First-principles data

## bilayer of GaSe-type GaInSe2 (Se-Ga-In-Se from the bottom) with its upper layer shifted 1/6 of the cell's long diagonal from AbbA AbbA stacking, sites lettered from the bottom, anions in capitals, AbbA BccB is at 1/3
r2SCAN+rVV10 results
remark: not checked against measurements
energy relative to AbbA BccB stacking: 48.47 meV per unit cell
interlayer spacing between the facing atomic planes: 3.607 Å
electrostatic potential step (vacuum above minus below): -471.2 mV

## bilayer of GaSe-type Ga2SSe (S-Ga-Ga-Se from the bottom) in AbbA AbbA stacking, sites labeled bottom to top, uppercase for anions and lowercase for cations
rev-vdW-DF2 results
remark: not checked against measurements; sensitive to the choice of valence shells
energy relative to AbbA BccB stacking: 65.92 meV per unit cell
interlayer spacing between the facing atomic planes: 3.805 Å

## a bilayer of GaSe-type Ga2SSe (Se-Ga-Ga-S from the bottom) on GaSe in AbbA AbbA stacking, sites lettered from the bottom, anions in capitals, strained to a common lattice
r2SCAN+rVV10 results
remark: not checked against measurements
energy relative to AbbA BccB stacking: 63.28 meV per unit cell
interlayer spacing between the facing atomic planes: 3.951 Å
electrostatic potential step (vacuum above minus below): -220.7 mV